Crystal, System, Functional, Remark, Result
"biaxially strained H-covered Si(001)-(2×1), ε = +1.5%", "reaction Si3H8(g) + H* → SiH3* + Si2H6(g) (exchange with a surface group; the molecule's Si atom gives one of its own H atoms to the leaving group, and takes the surface's) at a surface Si atom, 2.44 nm² cell", HSE06-D3(BJ)//r²SCAN+rVV10, not checked against measurements; the saddle covers only part of the step, "activation energy from the adsorbed state 2.00 eV; ETS − E(separated reactants) 1.33 eV; Ea,rev (from adsorbed products) 2.02 eV; overall reaction barrier, maximum energy rise from any state to a subsequent state, including product desorption 2.00 eV"
Si0.5Ge0.5(100)-2×1 surface with one hydrogen atom bonded to each end of every dimer, "reaction Si-H* + SiHCl3 → Si-Cl* + SiH2Cl2, 1.22 nm² cell", optB88-vdW//r²SCAN+rVV10, r2SCAN+rVV10 missed its lab check on barriers; one random arrangement of the alloy, activation barrier from the adsorbed state 1.45 eV; energy of the transition state with respect to the separated reactants 1.03 eV
α-cristobalite SiO2(101) surface with 4.9 single silanols/nm², "etch step (*O)3Si(OCH3) + H2O(g) → (*O)3Si(OH) + CH3OH(g) (H2O replacing OCH3), 1.63 nm² cell", rev-vdW-DF2//r²SCAN+rVV10, r2SCAN+rVV10 missed its lab check on barriers, "activation energy from the adsorbed state 1.54 eV; energy of the transition state with respect to the infinitely separated reactants 0.87 eV; Ea,rev (from adsorbed products) 1.36 eV"